formula	space group	method	result
Al1 Cu6 Sn1	Pmm2	r2SCAN meta-GGA	nearest neighbours (Cu–Cu) 2.53 Å; nearest neighbours (Cu–Al) 2.58 Å; nearest neighbours (Cu–Sn) 2.67 Å
C8H22Br2Si3	C2/c	r2SCAN+rVV10	nearest neighbours (C–H) 1.09 Å; nearest neighbours (Si–C) 1.87 Å; nearest neighbours (C–Br) 1.98 Å
Fe1 H6 Ni1 Pa1	P-6m2	r2SCAN meta-GGA	nearest neighbours (Fe–H) 1.64 Å; nearest neighbours (Ni–H) 1.66 Å; nearest neighbours (Pa–H) 2.39 Å
In1 Mn1 O6 Pa1	P312	r2SCAN+U	nearest neighbours (Mn–O) 1.92 Å; nearest neighbours (In–O) 2.14 Å; nearest neighbours (Pa–O) 2.20 Å
Ge4 La10 N3	I4/mmm	r2SCAN meta-GGA	nearest neighbours (La–N) 2.49 Å; nearest neighbours (La–Ge) 3.11 Å
Cr2 W1	Fd-3m	r2SCAN meta-GGA	nearest neighbours (Cr–Cr) 2.39 Å; nearest neighbours (W–Cr) 2.80 Å
Cr3 Na3 O8 Sn1	R-3m	r2SCAN+U	nearest neighbours (Cr–O) 2.03 Å; nearest neighbours (Sn–O) 2.06 Å; nearest neighbours (Na–O) 2.41 Å
calcium borohydride diammoniate	Pbcn	r2SCAN+rVV10	nearest neighbours (N–H) 1.02 Å; nearest neighbours (B–H) 1.22 Å; nearest neighbours (Ca–H) 2.37 Å